Calculated properties

Ni3As2 (P-6m2, No. 187) by r2SCAN+rVV10 -> volume 13.1 Å³/atom
Sr2N2S (I41/amd, No. 141) by HSE -> calculated band gap 1.81 eV
Pb2TiO6 (P2/c, No. 13) by r2SCAN+rVV10 -> energy of formation -1.81 eV/atom
Mg3VN2Se2 (Pc, No. 7) by r2SCAN+rVV10 -> volume 16.1 Å³/atom
NaCaOsReO6 (P21, No. 4) by HSE -> largest atomic moment 1.17 μB, magnetisation 0.00 T
PbNd2Si2Se8 (Cc, No. 9) by r2SCAN+rVV10 -> energy of formation -1.22 eV/atom
FeScAlCrTe6 (P21/m, No. 11) by r2SCAN+rVV10 -> volume 30.2 Å³/atom
CuNi4O5 (I4/mmm, No. 139) by r2SCAN+U -> volume 9.2 Å³/atom
Fe3VN4 (P-43m) by GGA-PBEsol -> net moment 0.00 μB/atom
Ta3Fe2Si (C2/m) by r²SCAN -> energy of formation -0.35 eV/atom
La3As4 (P2/c, No. 13) by r2SCAN+rVV10 -> density 6.03 g/cm³, energy above competing phases 34 meV/atom, cohesive energy 5.11 eV/atom, states at Fermi level 0.04 per eV per atom
Li2Al2CrO5 (C2/m, No. 12) by r2SCAN+U -> net moment 0.00 μB/atom